Relaxed structures from a DFT study of the aqueous cleavage of the Si-O bond of Si(OH)3-OGe(OH)3 (a cluster model of SiGe's oxide) by H2F3⁻; 3 further explicit waters

They can include metastable forms and fragments. Learned potentials proposed many of the starting structures.

The reactants' complex (3 F, 1 Ge, 14 H, 10 O and 1 Si atoms, charge -1, singlet), relaxed in B3LYP-D4 in a continuum of water:
29
pbc="F F F"
O 2.028 -1.368 -1.637
Ge 1.936 0.191 -0.819
O 2.055 0.089 0.943
O 3.312 1.193 -1.299
O 0.472 1.071 -1.284
Si -1.145 0.984 -1.449
O -1.793 2.38 -0.923
O -1.8 -0.253 -0.603
O -1.565 0.731 -3.012
F -0.531 3.497 1.131
F -1.553 -2.738 -1.37
F 0.527 -3.265 -0.566
O -1.473 -0.413 2.091
O 0.274 1.62 2.323
O 0.78 -2.052 1.842
H 1.464 -2.074 -1.225
H 1.631 -0.754 1.298
H 3.245 1.508 -2.215
H -1.349 2.844 -0.173
H -1.722 -1.185 -0.934
H -1.178 1.298 -3.696
H -0.57 -3.015 -0.992
H 1.007 1.185 1.815
H -1.719 -0.355 1.135
H -2.301 -0.514 2.585
H -0.154 2.643 1.675
H -0.443 0.929 2.334
H -0.082 -1.611 2.012
H 0.647 -2.566 1.013

The products' complex (3 F, 1 Ge, 14 H, 10 O and 1 Si atoms, charge -1, singlet), relaxed in B3LYP-D4 in a continuum of water:
29
pbc="F F F"
O 2.845 0.677 0.9
Ge 1.593 0.529 -0.329
O 1.088 -1.167 -0.607
O 2.29 1.125 -1.83
O 0.146 1.513 0.032
Si -2.222 -0.327 -1.683
O -2.71 -0.847 -0.23
O -1.929 1.274 -1.736
O -0.983 -1.204 -2.283
F -3.434 -0.575 -2.704
F 0.734 -2.634 1.583
F -0.028 -1.24 3.25
O -1.529 0.377 1.841
O 1.878 0.625 3.404
O 0.813 0.254 -3.942
H 2.478 0.672 1.829
H 0.963 -1.697 0.22
H 1.763 0.84 -2.624
H -2.33 -0.417 0.585
H -1.16 1.557 -1.182
H -0.209 -1.33 -1.664
H 0.38 -2.005 2.367
H -1.022 -0.228 2.443
H -2.069 0.944 2.412
H -0.391 1.162 0.791
H 1.158 -0.051 3.404
H 1.436 1.462 3.616
H 0.336 0.982 -4.371
H 0.117 -0.271 -3.492

An intermediate (3 F, 1 Ge, 14 H, 10 O and 1 Si atoms, charge -1, singlet), relaxed in B3LYP-D4 in a continuum of water:
29
pbc="F F F"
O -2.225 -1.27 -1.748
Ge -1.929 -0.933 -0.034
O -3.57 -0.663 0.594
O -1.224 -2.329 0.802
O -0.893 0.502 0.086
Si -0.412 1.347 1.564
O 1.147 0.676 1.443
O -1.618 0.53 2.4
O -0.686 2.809 0.799
F 0.068 2.159 3.026
F 0.074 -1.137 -3.157
F 1.762 -2.299 -2.038
O 1.452 -1.984 0.702
O 0.309 1.093 -2.047
O 2.584 1.214 -0.855
H -1.394 -1.293 -2.282
H -3.486 -0.231 1.463
H -0.228 -2.278 0.79
H 1.72 0.919 2.186
H -1.651 0.714 3.349
H -0.462 3.574 1.347
H 1.017 -1.801 -2.542
H 3.16 0.46 -1.062
H 1.413 -1.025 0.92
H 1.63 -2.031 -0.26
H -0.237 0.901 -1.176
H 1.271 1.157 -1.706
H 2.171 0.996 0.015
H 0.239 0.226 -2.581

An intermediate (3 F, 1 Ge, 14 H, 10 O and 1 Si atoms, charge -1, singlet), relaxed in B3LYP-D4 in a continuum of water:
29
pbc="F F F"
O -2.259 -1.171 -1.784
Ge -1.979 -0.899 -0.068
O -3.578 -0.489 0.562
O -1.295 -2.279 0.785
O -0.845 0.519 0.069
Si -0.318 1.376 1.626
O 1.19 0.644 1.453
O -1.562 0.532 2.348
O -0.572 2.811 0.829
F 0.137 2.131 3.085
F -0.013 -1.263 -3.157
F 1.728 -2.276 -2.024
O 1.362 -2.033 0.675
O 0.282 1.158 -2.082
O 2.714 1.154 -0.845
H -1.42 -1.266 -2.308
H -3.465 -0.101 1.448
H -0.293 -2.259 0.759
H 1.797 0.836 2.184
H -1.638 0.635 3.307
H -0.348 3.595 1.351
H 0.932 -1.824 -2.548
H 3.219 0.355 -1.06
H 1.383 -1.08 0.91
H 1.553 -2.074 -0.287
H -0.391 0.815 -0.836
H 1.226 1.193 -1.785
H 2.248 0.941 -0.006
H 0.206 0.319 -2.599
